Simulation summary

crystal & space group & case & functional & remark & work function Φ [eV] & experiment \\
\hline
Cu & Fm-3m & triangle-shaped copper nanoisland containing 15 atoms on the (111) terrace, unreconstructed, one layer high on the crystal's own sites, 6×6 cell, bounded by A steps (square microfacets) & DFT (PBEsol) & - & 4.54 & - \\
Co(223) surface & Fm-3m & unreconstructed, vicinal to (111) & LDA on rescaled PBEsol geometries & not checked against measurements & 5.13 & Co (fcc, Fm-3m): work function = 5 eV \\